DFT results

CdAuAgSiS<sub>4</sub> in I-4 by AM05 (remark: doubtful: it includes the strain energy of another functional's geometry) -> formation energy per atom -0.3 eV per atom
Sc<sub>3</sub>Na<sub>2</sub>KSe<sub>6</sub> in Cm by r2SCAN meta-GGA -> formation energy per atom -1.8 eV per atom
CsLi2ScBr6 in R-3 by DFT (PBEsol) -> formation energy per atom -1.8 eV per atom
OsLiCl<sub>6</sub> in P-1 by PET-OMat-S (machine-learned potential) -> formation energy per atom -0.9 eV per atom
Co<sub>4</sub>Ca<sub>2</sub>B<sub>4</sub>ON in Cmmm by DFT (PBEsol) -> formation energy per atom -0.9 eV per atom
Mn<sub>2</sub>Ba<sub>3</sub>O<sub>5</sub> in Immm by DFT (PBEsol) (remark: not the ground state) -> formation energy per atom -2.2 eV per atom
NbRu3Si4 in R3 by TM (remark: doubtful: it includes the strain energy of another functional's geometry) -> formation energy per atom -0.7 eV per atom
Hg<sub>2</sub>AgI<sub>5</sub> in P1 by r2SCAN+D3(BJ)-ATM (remark: doubtful: it includes the strain energy of another functional's geometry) -> formation energy per atom -0.5 eV per atom
NaAg<sub>2</sub>AsSe<sub>4</sub> in I-4 by HSE06 hybrid DFT -> formation energy per atom -0.3 eV per atom
InSc<sub>2</sub>Y<sub>3</sub>N<sub>6</sub> in C2/m by optB86b-vdW (remark: doubtful: it includes the strain energy of another functional's geometry) -> formation energy per atom -1.6 eV per atom
Sn<sub>2</sub>Au<sub>2</sub>CaSr in P-3m1 by DFT-LDA (remark: doubtful: it includes the strain energy of another functional's geometry) -> formation energy per atom -0.8 eV per atom
AuCu in I41/amd by r2SCAN meta-GGA -> formation energy per atom 0.0 eV per atom [measured: AuCu (AuCu I, P4/mmm): formation enthalpy -17.9 kJ/mol, or -0.0929 eV/atom (298 K)]
AgZn2InS4 in I-42m by HSE06 hybrid DFT -> formation energy per atom -0.8 eV per atom
thortveitite-type Sc<sub>2</sub>Ge<sub>2</sub>O<sub>7</sub> by DFT-LDA -> formation energy per atom -2.9 eV per atom
RuGeSi in P-62m by r2SCAN meta-GGA -> formation energy per atom 0.1 eV per atom
KSbTe<sub>2</sub> in R3m by r2SCAN+D4 -> formation energy per atom -0.6 eV per atom